* VRu3 (space group I4/mmm): r2SCAN meta-GGA cell volume per atom 13.5 Å^3/atom
* Nb3Ru6AlAg2 (space group Immm): HSE03 theoretical E_gap 0.00 eV
* RbCrSe2 (space group R-3m): OFR2 enthalpy of formation -0.94 eV/atom
* Co2AlSi (space group Fm-3m), spin polarization neglected: HSEsol N(E) within ~0.4 eV of EF 0.630 states/eV per atom, energy relative to the ferromagnetically initialized state 387.4 meV per Co atom